DFT results

* Ba2Sr2InGa3Al4 (I4mm, no. 107): PET-OMat-S (machine-learned potential) lowest ω_opt(Γ) (< 0 if imaginary) 57.07 cm⁻¹
* B2AsSb (R3m), +1.6% biaxial strain in the (0001) plane: sX-LDA calculated VBM–CBM gap 1.03 eV
* GaPSe4 (P-42c, no. 112), pressure: 1 GPa: GLLB-SC calculated VBM–CBM gap 2.60 eV
* RhZn2Ga (P4/mmm, no. 123): DFT (PBEsol) near-Fermi-level density of states (DOS, window half-width ≈ 0.2 eV) 0.387 states/eV per atom, mean carrier speed at the Fermi energy 7.785 10⁵ m/s, Voigt–Reuss–Hill shear modulus 52.88 GPa, Young's modulus (Voigt–Reuss–Hill average) 142.3 GPa, elastic modulus C11 195.9 GPa, elastic modulus C12 140.9 GPa